Simulation summary

According to r2SCAN, Li2Sc2HfS6 (C2/m) has a heat of formation of -2.0 eV atom⁻¹.

At the r2SCAN+rVV10 level, C24H38Si2 (P-1) shows a heat of formation of -0.1 eV atom⁻¹.

At the r2SCAN+rVV10 level, RbScSnBr6 (P312) shows a heat of formation of -1.6 eV atom⁻¹.

At the r2SCAN level, V3MoRh6 (P21/m) shows a heat of formation of -0.4 eV atom⁻¹.

At the r2SCAN+rVV10 level, C14H14Cu2I2N4 (C2/c) shows a heat of formation of 0.0 eV atom⁻¹.

According to r2SCAN, MgAg2Sn (P4/mmm) has a heat of formation of 0.0 eV atom⁻¹.

According to r2SCAN+U+rVV10, NiMn2I6 (C2/m) has a heat of formation of -0.7 eV atom⁻¹.

At the r2SCAN level, V4Pd5 (I4/mmm) shows a heat of formation of -0.2 eV atom⁻¹.

According to r2SCAN+U+rVV10, Rb3NaCr2Br9 (P-3m1) has a heat of formation of -1.5 eV atom⁻¹.

At the r2SCAN+rVV10 level, RbLuMgTe3 (P21/m) shows a heat of formation of -1.4 eV atom⁻¹.

At the r2SCAN level, SrNpO3 (Imma) shows a heat of formation of -3.4 eV atom⁻¹.

At the r2SCAN+U level, PbMnO(BO3) (Pnma) shows a heat of formation of -2.1 eV atom⁻¹.

At the r2SCAN level, hcp Pb (P63/mmc) shows a heat of formation of 0.0 eV atom⁻¹.

At the r2SCAN level, LaNi (Cmcm) shows a heat of formation of -0.3 eV atom⁻¹. Measurements on it find a formation enthalpy of -49.6 kJ/mol (CrB type).

According to r2SCAN+rVV10, Y7FeCl12 (R-3) has a heat of formation of -2.2 eV atom⁻¹.

According to r2SCAN, Hf2V3Mo (R-3m) has a heat of formation of -0.1 eV atom⁻¹.